First-principles data

β-Si3N4(0001) with 6.0 NH2 and 6.0 NH per nm², etch step (*N)2(*NH)SiF + HF(g) + MeOH(g) → (*N)2SiF2···*NH2 + CH3OH(g) (HF adding across the Si-N back bond (to *NH), with MeOH as the proton's relay), 1.50 nm² cell by HSE06-D3(BJ)//r2SCAN+rVV10 (remark: not checked against measurements) → co-adsorption energy of both molecules before reaction (negative if bound) -1.41 eV, reaction energy (from the separated reactants to the separated products) 0.24 eV, reaction energy (from the separated reactants to the adsorbed products, before desorption) -0.39 eV, desorption energy of the gaseous product 0.63 eV
amorphous SiO2 with 4.1 OH per nm², etch step (*O)2Si(OH)2 + HF(g) + H2O(g) → (*O)SiF(OH)2 + *OH + H2O(g) (HF breaking the Si-O back bond, with H2O as the proton's relay), at a site where one Si atom starts bonded to O at 1.60, O at 1.63, O at 1.64, O at 1.64 Å, 1.45 nm² cell by ωB97M-V//r2SCAN+rVV10 (remark: not checked against measurements; one patch of a glass that a learned potential made; one site of one small amorphous model; the surface is metastable, as it has a lower form) → co-adsorption energy of both molecules before reaction (negative if bound) -1.28 eV, reaction energy (from the separated reactants to the separated products) -0.53 eV, reaction energy (from the separated reactants to the separated products, at the best site found) -0.76 eV, reaction energy (from the separated reactants to the adsorbed products, before desorption) -1.14 eV
(111)-oriented germanium in which every top surface atom carries one H atom, etch step (*Ge)GeH3 + HF(g) + H2O(g) → *GeH + GeH3F(g) + H2O(g) (HF breaking the last Ge-Ge back bond, with H2O as the proton's relay), 1.25 nm² slab model by HSE06-D3(BJ)//r2SCAN+rVV10 with a ωB97M-V cluster correction (remark: not checked against measurements) → co-adsorption energy of both molecules before reaction (negative if bound) -0.64 eV, reaction energy (from the separated reactants to the separated products) 0.16 eV, reaction energy (from the separated reactants to the adsorbed products, before desorption) -0.41 eV, desorption energy of both gaseous products 0.56 eV
Si(100)-(2×1), with one Br on each dimer atom, etch step (*Si)2(*SiBr)SiBr + H2O(g) + H2O(g) → (*Si)2(*SiBr)Si(OH) + HBr(g) + H2O(g) (H2O replacing Br, with a second H2O as the proton's relay), 1.18 nm² cell by rev-vdW-DF2//r2SCAN+rVV10 (remark: not checked against measurements) → co-adsorption energy of both molecules before reaction (negative if bound) -0.57 eV, reaction energy (from the separated reactants to the separated products) 0.18 eV, reaction energy (from the separated reactants to the adsorbed products, before desorption) -0.57 eV, desorption energy of both gaseous products 0.75 eV